Compound  Space group  System  Functional  Lowest optical phonon at the zone centre (negative if imaginary) [cm⁻¹]
In₄CuNi  P4/mmm  -  SevenNet-0 (machine-learned potential)  58.77
SnFeMnV  F4̄3m  -  optPBE-vdW  152.5
MgHg5Se4Te2  P3m1  -  PET-OMat-S (machine-learned potential)  13.61
Cd2SiO4  I4/mmm  on the lattice of Sr2SiO4  DFT (PBEsol)  -61.48
Ni₂Pt₇  P3̄1m  under an applied pressure of 2.5 GPa  PET-OMat-S (machine-learned potential)  61.46
Ca₂K₂PAs  P4mm  -  PET-OMat-S (machine-learned potential)  46.81
Sn₂Zn₃SiP₆  C2  fixed Zn₃SiGe₂P₆ cell  PET-OMat-S (machine-learned potential)  73.07
carborundum  Cmmm  under an applied pressure of 3 GPa  r²SCAN+D3(BJ)  248.7
Nb₂TiC₂  Immm  -  DFT (PBEsol)  209.3
InAl₂P₂Bi  Cm  -  DFT-LDA  51.45
Nb4ZnGeC2  P-6m2  -  PET-OMat-S (machine-learned potential)  78.02
Zn₃CuIr₂  Cmmm  fixed Ir₂AuZn₃ cell  PET-OMAD-S (machine-learned potential)  50.19